Computed values

[PBEsol with a finer k-mesh on r2SCAN+rVV10 geometries] parallel-plate capacitor of wurtzite-type Al0.67Sc0.33N(0001) with both Mo(110) plates grounded, 8 cation planes thick, ordered alloy with zigzag chains of the rarer cation, bcc Mo strained to fit the film, abrupt single-domain model, with Sc in place of all the outermost cations at its top interface, at the bottom electrode (remark: the same calculation in r2SCAN+rVV10 missed its lab check; carriers spilled into the film in r2SCAN+rVV10, so barriers and fields reflect a pinned band edge, not the interface; includes any change in the interface's bonding): change in the interfacial barrier EC − EF on ferroelectric switching (P away from minus toward the electrode) = -0.56 eV